Simulation summary

crystal & symmetry & theory & remark & energy of mixing from In3Al2PAs4 and Ga3Al2PAs4 in the Cm structure [meV/atom] \\
\hline
monoclinic In2GaAl2PAs4 & #8 & DFT-r2SCAN & doubtful: it includes the strain energy of another functional's geometry & 8.871 \\